r2SCAN run on TaHf2Ge6 (space group C222) finished: hafnium 5d occupation number per atom = 3.3, normalized first moment of the occupied Hf 5d projected density of states about E_F = -2.61 eV, tantalum 5d occupation number per atom = 4.2, normalized first moment of the occupied Ta 5d projected density of states about E_F = -2.38 eV, germanium 4s occupation number per atom = 1.4, normalized first moment of the occupied Ge 4s projected density of states about E_F = -8.47 eV
r²SCAN+U run on Pu3NaRb2O12 (space group R-3m) finished: rubidium 4p occupation number per atom = 6.0, mean energy of the filled rubidium 4p states measured from the valence band edge = -9.46 eV, plutonium 6d occupation number per atom = 1.6, mean energy of the filled plutonium 6d states measured from the valence band edge = -3.45 eV, plutonium 5f occupation number per atom = 4.8, mean energy of the filled plutonium 5f states measured from the valence band edge = -1.99 eV
r2SCAN run on IrNdGe (space group Pnma) finished: germanium 4p occupation number per atom = 2.8, normalized first moment of the occupied Ge 4p projected density of states about E_F = -3.29 eV
r²SCAN+rVV10 run on C13H18N8 (space group P-1) finished: carbon 2p occupation number per atom = 2.6, mean energy of the filled carbon 2p states measured from the valence band edge = -5.36 eV, hydrogen 1s occupation number per atom = 0.6, mean energy of the filled hydrogen 1s states measured from the valence band edge = -5.65 eV, nitrogen 2p occupation number per atom = 3.6, mean energy of the filled nitrogen 2p states measured from the valence band edge = -4.50 eV